DFT results

* the reaction (CH3)2NNH2* → CH3N(CH2)NH2* + H* on Ru(0001) precovered with 1.3 dmpd per nm², 1.59 nm² cell, dmpd: 2,4-dimethylpentadienyl: harmonic transition-state theory on rev-vdW-DF2 (remark: this method missed its lab check on clean surfaces' barriers; any barrier to entering the layer is left out; may be too fast, as any rise to the separated fragments isn't counted) base-10 logarithm of the reaction probability per incident gas molecule at 300 °C, if not blocked by the layer 0.0
* reaction HCOOH* → HCO* + OH* on Rh(111) precovered with 1.3 hfac per nm², 1.57 nm² cell, hfac: hexafluoroacetylacetonate: harmonic transition-state theory on optB88-vdW//rev-vdW-DF2 (remark: the same calculation in rev-vdW-DF2 missed its lab check on clean surfaces' barriers; the barrier may be too high, as the path starts above the reactants' lowest state; any barrier to entering the layer is left out) base-10 logarithm of the reaction probability per incident gas molecule at 300 °C, if not blocked by the layer -1.2